compound & system & theory & remark & interlayer binding energy of the bilayer [J/m2] \\
\hline
indium(II) telluride & isolated sheet, bilayer, parallel stacking, Te above a hollow site & DFT-r2SCAN & doubtful: it includes the strain energy of another functional's geometry & 0.016 \\
thallous oxide & isolated sheet, bilayer, parallel stacking, Tl over Tl & PBEsol+D3(BJ) & - & 0.478 \\
carbon & isolated sheet, bilayer, parallel stacking, C above a hollow site & rev-vdW-DF2 & - & 0.337 \\
WSTe & isolated sheet, parallel-stacked bilayer, S on top of W & PBE+D3(BJ) & - & 0.603 \\
MoTe2 & sheet, two layers, turned 180°, Te over a hollow & rev-vdW-DF2 & - & 0.299 \\
Ge$_2$SbScSe$_5$ & isolated sheet, bilayer, parallel stacking, Se over Se & rev-vdW-DF2 & - & 0.203 \\
GeSb$_2$Se$_4$ & isolated sheet, bilayer, parallel stacking, Se over Se & DFT (LDA) & - & 0.129 \\
PtSSe & sheet, two layers, parallel, Se over S & r2SCAN+rVV10 & - & 0.176 \\
ordered In$_{0.5}$Ga$_{0.5}$Se & isolated sheet, bilayer, one layer rotated by 180°, Se at the hollow site & PBE+D3(BJ) & - & 0.300 \\
indium(II) selenide & isolated sheet, 180°-twisted bilayer, Se-on-Se stacking & PBE+D3(BJ) & - & 0.185 \\
SnSSe & isolated sheet, bilayer, parallel stacking, S over S & r2SCAN+D3(BJ) & - & 0.275 \\
BiSbSeTe$_2$ & isolated sheet, parallel-stacked bilayer, Te on top of Sb & r2SCAN+D3(BJ) & - & 0.294 \\
Bi$_2$SeTe$_2$ & isolated sheet, 180°-twisted bilayer, Te-on-Te stacking & DFT (LDA) & - & 0.268 \\
BiSbTe$_3$ & isolated sheet, bilayer, one layer rotated by 180°, Te over deeper-lying Te & PBE+D3(BJ) & - & 0.438 \\
BiSbSe$_3$ & isolated sheet, untwisted bilayer, Se over a subsurface Se site of the other layer & SevenNet-l3i5+D3(BJ) (machine-learned potential) & - & 0.397 \\
Bi$_2$Se$_2$Te & isolated sheet, 180°-twisted bilayer, Se-on-Se stacking & PBE+D3(BJ) & - & 0.211 \\